SrCd₂F₆ in P3̄1m by vdW-DF3-opt2 -> lowest Γ-point phonon frequency excluding acoustic modes (imaginary reported as negative) 50.40 cm⁻¹
Sr₂MgTeO₆ in C2/m by DFT (PBEsol) -> lowest Γ-point phonon frequency excluding acoustic modes (imaginary reported as negative) 50.32 cm⁻¹
Sc₂InAlN₄ in R3m, (0001) biaxial strain, ε = +0.75% by DFT (PBEsol) -> V/N 10.9 Å³/atom
Ba₂HfZrN₄ in I4̄ by r2SCAN meta-GGA -> formation enthalpy -1.48 eV per atom
MoN in P63/mmc by mBEEF -> electronic DOS in a window of about ±0.2 eV centered on the Fermi energy 0.349 states/eV per atom
Ni₄InGe₃ in Im3̄m by HSE06 hybrid DFT -> bulk modulus 144 GPa
Pb6S2Te3Se in Amm2 by GW (G0W0 from r2SCAN) -> calculated E_gap 0.79 eV
CdZrZn in P4/nmm by r2SCAN meta-GGA -> lattice parameter along the a axis 3.107 Å, ρ_calc 7.660 g/cc, mean NN distance 2.879 Å, mean interatomic distance between cadmium and its 12 nearest neighbouring atoms 3.019 Å